| Compound | Symmetry | Case | Theory | Result | experiment |
|---|---|---|---|---|---|
| MgMn2N2 | C2/m | - | r2SCAN meta-GGA | calculated bandgap energy 0.00 eV | - |
| SnCoSc | Imm2, no. 44 | - | r2SCAN meta-GGA | degree of spin polarisation of a current flowing in the best direction 0.0 %; largest altermagnetic band splitting 0.00 eV; mean altermagnetic band splitting 0.000 eV; altermagnetic (AM) stabilisation energy ΔE = min(E_non-AM) − min(E_AM) -149.6 meV per magnetic atom | - |
| disodium hydrogen phosphate | P2_1, no. 4 | - | r2SCAN meta-GGA | heat of formation -2.17 eV atom⁻¹ | Na2HPO4 (P21/m): formation enthalpy -417.4 kcal/mol, or -2.263 eV/atom (298 K) |
| Zr6FeTe2 | P-62m | - | r2SCAN meta-GGA | largest site-resolved magnetic moment 1.81 μ_B; saturation magnetization 0.08 T; magnitude of the spin polarisation P at the Fermi energy 3 % | - |
| Mn7S2Cl10 | P2/m, no. 10 | - | r²SCAN+U+rVV10 | calculated bandgap energy 3.03 eV | - |
| silver sodium nitrite | Cm, no. 8 | gap: HSE06, wavelength: 589, thickness: 500 | r²SCAN with independent particles and HSE06's gap, at long wavelengths | n(0) (IPA) 1.74; long-wavelength birefringence in the independent-particle approximation 0.454 | - |
| Tl2FeO5 | C2/c | - | r²SCAN+U | density ρ 9.03 g/cm³; decomposition energy (negative if stable) 113 meV/atom | - |
| ThInNa3O5 | Cm, no. 8 | compare: mixture | DFT (PBE) | V_atom (PBE) 14.24 Å³/atom; energy of formation calculated with the PBE functional -2.156 eV atom⁻¹ | - |
| Lu8Sr5O17 | C2/m, no. 12 | - | r²SCANh | total magnetic moment per atom 0.00 μB/atom | - |
| YOI | P4/nmm | - | r²SCAN+D4 | V/N 23.9 Å³/atom | - |
| BiNb | P4/nmm, no. 129 | - | r2SCAN meta-GGA | total magnetic moment per atom 0.00 μB/atom | - |
| Tl2AuNbO4 | C2/m | - | r²SCAN+rVV10 | density ρ 7.03 g/cm³; decomposition energy (negative if stable) 194 meV/atom; crystal binding energy relative to isolated atoms 4.82 eV atom⁻¹ | - |
| cobalt tetraboride | Pnnm, no. 58 | - | r2SCAN meta-GGA | largest site-resolved magnetic moment 0.94 μ_B; saturation magnetization 0.38 T; magnitude of the spin polarisation P at the Fermi energy 31 %; magnetic energy difference ΔE = E_other − E_FM (lowest-energy other order) 12 meV per magnetic atom | - |
| cerium hexaboride | Pm-3m, no. 221 | - | r2SCAN meta-GGA | heat of formation -0.59 eV atom⁻¹ | formation enthalpy -351.46 kJ/mol (298 K) |
| 2H-AuAlO2 | P63/mmc | - | HSE06+D3 | heat of formation -1.96 eV atom⁻¹ | - |
| HgOs | P4/mmm, no. 123 | - | r2SCAN meta-GGA | V/N 17.4 Å³/atom | - |